DFT results

(001)-oriented BaRh₄Sn₆ surface (I4̄2m), film thickness 4.8 Å by r2SCAN+SOC → electronic density of states near the Fermi level (within about 0.2 eV) 0.549 states/eV per atom
Mn₂Rh₃Ge, (010)-oriented slab, film thickness ~13 Å, plane indexed on the ordered lattice, Cr replacing the outermost Mn atoms by HSEsol → electronic density of states near the Fermi level (within about 0.2 eV) 0.289 states/eV per atom, electron spin polarization in an energy window around EF 18.12 %, largest local spin magnetic moment μ_spin 4.183 μ_B
PdAg2GaF6 (P-1) by DFT-LDA → electronic density of states near the Fermi level (within about 0.2 eV) 0.476 states/eV per atom
Ir2CoZn, (100) film, about 9 Å thick, with Ni for the outermost Co by r2SCAN meta-GGA (remark: doubtful) → electronic density of states near the Fermi level (within about 0.2 eV) 0.789 states/eV per atom, electron spin polarization in an energy window around EF -6.36 %, largest local spin magnetic moment μ_spin 1.805 μ_B
(010)-oriented CaAu₃Sn₃ surface (P2₁/m), film thickness 4.7 Å by r2SCAN meta-GGA (remark: doubtful) → electronic density of states near the Fermi level (within about 0.2 eV) 0.291 states/eV per atom
(001)-oriented LaRh₄In₆ surface (I4̄2m), film thickness 14.9 Å by r2SCAN+SOC → electronic density of states near the Fermi level (within about 0.2 eV) 0.502 states/eV per atom
MgCoGa₂, (010)-oriented slab, film thickness ~7 Å, plane indexed on the ordered lattice by DFT-LDA → electronic density of states near the Fermi level (within about 0.2 eV) 0.640 states/eV per atom
UBiTe (P4/nmm) by HSE06 hybrid DFT → electronic density of states near the Fermi level (within about 0.2 eV) 0.227 states/eV per atom, electron spin polarization in an energy window around EF 49.69 %, largest local spin magnetic moment μ_spin 2.729 μ_B
(001)-oriented RhPtPd₄ surface (C2/m), film thickness 4.2 Å by HSE06 hybrid DFT → electronic density of states near the Fermi level (within about 0.2 eV) 1.030 states/eV per atom
Pt2CuIn4 (R-3m), (11-20) surface, 4.3 Å film by r2SCAN meta-GGA → electronic density of states near the Fermi level (within about 0.2 eV) 0.557 states/eV per atom
Hf2GaC (P63/mmc) by r2SCAN+SOC → electronic density of states near the Fermi level (within about 0.2 eV) 0.270 states/eV per atom
FeCo2 (C2/m) by r2SCAN meta-GGA → electronic density of states near the Fermi level (within about 0.2 eV) 0.654 states/eV per atom, electron spin polarization in an energy window around EF -61.23 %, largest local spin magnetic moment μ_spin 2.844 μ_B
(100)-oriented Hf₅C₄N surface (I4/m), film thickness 10.9 Å by r2SCAN meta-GGA → electronic density of states near the Fermi level (within about 0.2 eV) 0.122 states/eV per atom
YSc2CuAl3Ge2 (Amm2), (010) surface, 5.9 Å film by vdW-DF → electronic density of states near the Fermi level (within about 0.2 eV) 0.279 states/eV per atom
Ag8In3 (C2/m), (110) surface, 7.4 Å film by DFT-LDA (remark: doubtful) → electronic density of states near the Fermi level (within about 0.2 eV) 0.387 states/eV per atom
WMo2Ge4Si2 (Fmm2), (100) surface, 9.2 Å film by r2SCAN meta-GGA → electronic density of states near the Fermi level (within about 0.2 eV) 0.561 states/eV per atom